First-principles data

| Crystal | Case | Functional | Remark | Shortest bond from adsorbate C to surface Ta [Å] |
|---|---|---|---|---|
| benzene adsorbed on bare θ-TaN(0001), ending in Ta | not dissociated, surface concentration 1.12E14 cm-2 | vdW-DF2 | the surface is metastable, as it has a lower form | 2.46 |